Calculated properties

crystal & system & theory & remark & total energy minus the combined energy of 0.125 SrTiO$_3$ and 0.875 SrHfO$_3$, each in the perovskite structure [meV per formula unit] \\
\hline
Hf-doped SrTiO$_3$ perovskite (7 Hf replacing Ti per 8 f.u.) & one SQS supercell, lattice and ions fully relaxed & GGA-PBEsol & not checked against measurements & 37.9 \\